Computed values

1. Pd3CdTlPb [P-6m2]: phonons alone in PBEsol, at 300 K electron mean free path λ (300 K) 10.2 nm
2. Ti$_{2}$InC MAX phase: phonons alone in PBEsol, at 300 K electron mean free path λ (300 K) 18.9 nm
3. Ti$_{2}$Rh$_{6}$B [Fm$\bar{3}$m, No. 225]: phonons alone in PBEsol, at 300 K electron mean free path λ (300 K) 7.7 nm
4. Ni$_{2}$SbTe$_{2}$ [R3m, No. 160]: phonons alone in PBEsol, at 300 K electron mean free path λ (300 K) 6.4 nm
5. MgZr$_{2}$N$_{3}$ [I4/mmm, No. 139]: phonons alone in PBEsol, at 300 K electron mean free path λ (300 K) 8.5 nm
6. CrB-type ScSi [Cmcm, No. 63]: phonons alone in PBEsol, at 300 K electron mean free path λ (300 K) 9.2 nm
7. ZrGa$_{2}$ [Cmmm, No. 65]: phonons alone in PBEsol, at 300 K electron mean free path λ (300 K) 9.7 nm
8. BaRh2B2 [I4/mmm]: phonons alone in PBEsol, at 300 K electron mean free path λ (300 K) 12.8 nm
9. Re3Ir [P63/mmc]: phonons alone in PBEsol, at 300 K electron mean free path λ (300 K) 5.6 nm
10. LiYCu2P2 [P-3m1]: phonons alone in PBEsol, at 300 K electron mean free path λ (300 K) 24.0 nm
11. ScNi2Al5 [I4/mmm]: phonons alone in PBEsol, at 300 K electron mean free path λ (300 K) 12.3 nm
12. TbAs [Fm-3m]: phonons alone in PBEsol, at 300 K electron mean free path λ (300 K) 27.2 nm
13. rock-salt ScAs: phonons alone in PBEsol, at 300 K electron mean free path λ (300 K) 27.5 nm
14. Zr$_{2}$CdC [P6$_{3}$/mmc, No. 194]: phonons alone in r2SCAN, at 300 K electron mean free path λ (300 K) 6.4 nm
15. LiNi$_{2}$Si [Fm$\bar{3}$m, No. 225]: phonons alone in PBEsol, at 300 K electron mean free path λ (300 K) 13.9 nm
16. KCuP [P$\bar{6}$m2, No. 187]: phonons alone in PBEsol, at 300 K electron mean free path λ (300 K) 4.6 nm